First-principles data

* K2CeO3 in C2/m: r2SCAN formation energy per atom -2.64 eV per atom
* LaAsSe in Pnma: r2SCAN formation energy per atom -1.78 eV per atom
* Bi3Nb12VO36 in P1: r2SCAN formation energy per atom -2.65 eV per atom
* La2Ti2SiO9 in P21/c: r2SCAN formation energy per atom -3.50 eV per atom
* TaNb3In2C2 in P3m1: r2SCAN+rVV10 formation energy per atom -0.53 eV per atom
* La2Pd5Ge2 in R-3m: r2SCAN formation energy per atom -0.72 eV per atom
* TbCu4Al8 in I4/mmm: r2SCAN formation energy per atom -0.35 eV per atom
* 2H-MoSeS in P63mc: optB86b-vdW formation energy per atom -0.82 eV per atom